Computed values

r2SCAN meta-GGA run on amorphous InGaZnO₄ with a low mass density of 4.75 g cm⁻³, O atom (bonded to 1 In and 3 Zn; 3.95 Å from the defect) at interstitial H (charge -1; as a hydroxyl; nearest metals Zn at 2.4 Å, In at 2.6 Å, In at 2.6 Å, In at 2.9 Å and Zn at 3.2 Å) (remark: not checked against measurements; a learned potential made the glass; it may ionize in a larger cell; metals trap two of the electrons, and in HSE06 such forms are almost never as stable as charge +1; without the cell's charged background, about 0.2 eV higher per unit of positive charge; with the core hole its sign may differ) finished: initial-state O 1s core-level binding energy shift relative to the O average in the defect-free film = -0.77 eV, initial-state O 1s core-level binding energy shift relative to the same atom in the defect-free structure = -0.02 eV